Calculated properties

* amorphous Si₃N₄ with 4.3 NH₂ and 4.3 NH per 100 Å² of surface, reaction [C2H4S2]H* + HfCl4 → [C2H4S2]HfCl3* + HCl at a full inhibitor layer of 1,2-ethanedithiol (bound by ethanedithiol + NH2* → C2H5S2* + NH3; 3.4 per nm²), less one molecule per cell,, lateral cell area: 1.16 nm²: ωB97M-V//r²SCAN+rVV10 (remark: not checked against measurements; a lower path may exist; its edge-sharing tetrahedra may be unusually reactive; one patch of a glass that a learned potential made; the reference layer relaxed to a lower form; the slab has a lower form) ETS relative to the separated reactants 0.24 eV, surface reaction barrier starting from the adsorbed state 1.72 eV
* aqueous [Pd(NH3)(H2O)3]²⁺, square planar, singlet: B3LYP-D4/C-PCM with no outer waters Pd–N(NH3) distance 2.011 Å, minimum Pd–O(H2O) bond distance 2.052 Å, longest Pd–O(aqua) distance 2.081 Å
* a-SiO₂ surface, OH coverage 4.1 nm⁻², etch step (*O)2SiF(OH) + HF(g) + H2O(g) → (*O)SiF2(OH) + *OH + H2O(g) (HF breaking the Si-O back bond, with H2O as the proton's relay), Si site with initial d(Si–F) = 1.59 Å and d(Si–O) = 1.59, 1.61, 1.63 Å, 1.45 nm² supercell: HSE06-D3(BJ)//r²SCAN+rVV10 (remark: r2SCAN+rVV10 missed its lab check on barriers; one patch of a glass that a learned potential made; one site of one small amorphous model; the reference surface relaxed to a lower form; the surface is metastable, as it has a lower form) activation energy from an intermediate 0.41 eV, transition state energy with respect to the separated reactants -0.73 eV, barrier for the reverse step, starting from an intermediate 0.39 eV
* gas-phase reaction Al(acac)3 → Al(acac)2 + acac, acac: acetylacetonato: ωB97M-V//PBE0-D3(BJ) (remark: not checked against measurements; the program warned about an electronic state) bond dissociation enthalpy at 298 K 467.6 kJ mol⁻¹, ΔGr at 298 K and 1 bar 404 kJ mol⁻¹, ΔGr at 500 K and 1 bar 358 kJ mol⁻¹, ΔGr at 700 K and 1 bar 312 kJ mol⁻¹